Computed values

PET-OMAD-S (machine-learned potential) gives Pb3SnSTe3 (space group R3m) (+2% uniaxial strain along [0001]) (remark: without LO-TO splitting) a top zone-centre optical mode of 183 cm-1. PBEsol predicts that Nb₄Cu intermetallic (space group Fmmm, #69) (remark: without LO-TO splitting) has a top zone-centre optical mode of 226 cm-1. r²SCAN+SOC gives TaW₃Mo₂ intermetallic (space group Cmm2, #35) a ΔHf of -0.04 eV atom⁻¹. r²SCAN predicts that SrPt₅ intermetallic (space group P6/mmm, #191) (-2.4% biaxial strain parallel to (101̄0)) has a density of electronic states g(E) within roughly 0.2 eV on either side of the Fermi level of 0.529 states/eV per atom, a total energy per atom referenced to zero strain of 21.15 meV/atom and an average in-plane stress (tensile positive) of -7.921 GPa.